## WMo3S8 in No. 187
WC results
harmonic mean of the directional hole effective masses: 0.720 m₀

## WMo2CrN4 in No. 164
SevenNet-0 (machine-learned potential) results
bulk modulus B_0: 313 GPa

## LaNi2Sn2 in I4/mmm, at 2 GPa
DFT (PBEsol) results
DOS near E_F (about ±0.2 eV): 0.786 states/eV per atom

## TaRuRhCo in No. 47, -1.5% uniaxial deformation along [010]
DFT (PBE) results
DOS near E_F (about ±0.2 eV): 0.872 states/eV per atom
⟨v_F⟩: 3.907 10⁵ m/s

## Ni4SiGe3 in No. 6, +1% uniaxial deformation along [001]
optB88-vdW results
DOS near E_F (about ±0.2 eV): 0.304 states/eV per atom

## CdZnSe2 in No. 122
DFT-LDA results
volume: 24.2 Å3/atom

## ScInO3 in R3c, -3% biaxial strain in the (0001) plane
PET-OMAD-S (machine-learned potential) results
volume: 11.8 Å3/atom

## Ge5SiN8 in Pm, -0.5% uniaxial strain along [010]
DFT (PBEsol) results
energy relative to the unstrained structure: 0.381 meV atom⁻¹
uniaxial tensile stress (negative in compression): -1.968 GPa

## Pd2Ni5 in No. 12, non-spin-polarized
AM05 results
computed band gap E_g: 0.00 eV

## TlNbO3 in No. 57
DFT (PBEsol) results
ΔE_f: -2.02 eV per atom

## Sn3SiC4 in No. 215
PET-OMat-S (machine-learned potential) results
remark: without LO-TO splitting
maximum zone-center phonon frequency (no LO-TO splitting): 661 cm-1

## MnI2, two-dimensional structure, keeping the CrI2 lattice
DFT (PBE) results
remark: doubtful
harmonic mean of the directional hole effective masses: 0.515 m₀

## CaLa2CrO6 in No. 148
DFT (PBE) results
DOS near E_F (about ±0.2 eV): 0.575 states/eV per atom
spin polarisation in the vicinity of the Fermi level: 100 %
max. atomic spin moment m_s: 1.753 Bohr magnetons

## Ru2CoIrSi8 in No. 160
DFT (PBEsol) results
ΔE_f: -0.44 eV per atom

## Ta2Nb3As5 in C2/m, at 6 GPa
DFT (PBEsol) results
DOS near E_F (about ±0.2 eV): 0.588 states/eV per atom

## Sr2OF2 in No. 65
DFT (PBE) results
volume: 17.9 Å3/atom

## Mg2Zn2Se3Te in No. 6
vdW-DF results
ΔE_f: -0.99 eV per atom

## K3PdNiO4 in Cmcm
r2SCAN meta-GGA results
net magnetic moment μ: 0.00 μB/atom

## Ir5Sn7 in No. 107, biaxially strained by -4.5% in the (001) plane
DFT (PBE) results
DOS near E_F (about ±0.4 eV): 0.321 states/eV per atom
energy relative to the unstrained structure: 82.09 meV atom⁻¹
mean in-plane normal stress in the tension-positive convention: -15.49 GPa

## Pb3SnZr2O9 in No. 65
DFT (PBEsol) results
ΔE_f: -2.19 eV per atom

## YGaAl2N4 in No. 111, [001] axis strained by +1%, remaining dimensions unchanged
DFT (PBEsol) results
mean NN distance: 1.976 angstrom
minimum first-shell coordination distance d_min of Ga: 2.008 angstrom
distance from Ga to its farthest first-shell neighbor: 2.008 angstrom

## PbCl2, two-dimensional structure
PW91 results
harmonic mean of the directional hole effective masses: 1.905 m₀
average in-plane Young's modulus of the sheet: 15.89 N/m

## 2H-WSe2 in P63/mmc, -2.4% biaxial strain in the (0001) plane
optB88-vdW results
frequency of the lowest Γ-point optical mode (negative values denote imaginary frequencies): 22.22 cm-1

## Pb3HfNb2O9 in No. 123
DFT (PBE) results
ΔE_f: -2.19 eV per atom

## Zr2CS MAX phase in P63/mmc, at 2.5 GPa
DFT (PBEsol) results
relative change in volume ΔV/V_0: -1.337 %

## Y2Sc2InN5 in No. 160, biaxially strained by -3% in the (11-20) plane
DFT (PBE) results
remark: doubtful
electron band mass: 0.34 m₀

## SnMgO2 in No. 99, pressure: 4 GPa
LAK results
computed E_g (direct): 2.013 eV

## Ga5P2As3 in I-4m2
DFT (PBE) results
volume: 22.7 Å3/atom

## Sc2O3 in No. 12, -3.6% uniaxial deformation along [001]
r2SCAN meta-GGA results
lattice parameter along the a axis: 12.04 angstrom
lattice parameter b: 3.189 angstrom
cell parameter along the c axis: 6.534 angstrom
ρ: 3.857 g/cm^3
mean NN distance: 2.032 angstrom
minimum first-shell coordination distance d_min of Sc: 2.008 angstrom
measured: unstrained Sc2O3 (Ia-3): density 3.864 g/cm³ (powder, given as specific gravity)

## orthorhombic SiS2 in Ibam, -2.25% uniaxial strain along [010], other dimensions held
PBE+D3(BJ) results
mean NN distance: 2.139 angstrom
minimum first-shell coordination distance d_min of Si: 2.139 angstrom
distance from Si to its farthest first-shell neighbor: 2.139 angstrom

## HfZrO4 in P21/m
DFT (PBEsol) results
ρ: 4.451 g/cm^3
mean NN distance: 1.983 angstrom
lattice parameter along the a axis: 6.457 angstrom
lattice parameter b: 3.992 angstrom
cell parameter along the c axis: 9.661 angstrom
β (conventional cell): 90.01 deg

## WMoO6 in No. 74, (100) plane strained biaxially by +1%, remaining dimensions unchanged
PET-OMAD-S (machine-learned potential) results
energy relative to the unstrained structure: 3.316 meV atom⁻¹
mean in-plane normal stress in the tension-positive convention: 3.648 GPa